Simulation summary

According to r²SCAN+rVV10 with HSE06 band edges, Pm-3m Mg3NF3(100) on Fm-3m SrS(100) has a valence band step from SrS to Mg3NF3 of -0.773 eV and a conduction band step from SrS to Mg3NF3 of 1.29 eV.

At the r²SCAN+rVV10 level, R-3m YOF(0001) on R-3m CaUO4(01-12) shows an ideal work of separation of 1.31 J m⁻², a shortest interfacial contact distance of 2.29 Å and an interfacial dipole shift of 0.377 eV.

According to r²SCAN+rVV10, fluorite-type NiSi2(111) grown on hexagonal MoSe2(0001) has a shortest interfacial contact distance of 3.15 Å and an interfacial dipole shift of 0.125 eV.

According to r²SCAN+rVV10, the Ru(0001)/polar orthorhombic hafnia-structured HfO2(210) interface (remark: this method failed a lab check: a work of adhesion's change between two substrates) has an ideal work of separation of 1.65 J m⁻², a W_ad (capped at 2γ_metal) of 1.65 J m⁻² and a Young's contact angle of 119 degrees.